Simulation summary

bare (100)-oriented germanium surface with asymmetric dimers in a primitive (2×2) pattern, surface Ge atom (bonded to 3 Ge, and to Si of the adsorbate; 0.5 Å below the adsorbate-free surface's top heavy atom) beside reacted SiH2I2 (split into H2ISi (on Ge) and I (on Ge)), areal coverage of 0.78 per square nanometer by PBEsol ΔSCF on r²SCAN+rVV10 geometries (remark: its lab check passed, but had no case like this; a 3p hole stands in for the 3d one; other products may be lower) -> Ge 3d5/2 core-electron binding energy (CEBE) from the adsorbate-free substrate's vacuum level on a scale anchored to one measured line 33.99 eV, EB(Ge 3d5/2) − EB(substrate Ge 3d5/2) 0.17 eV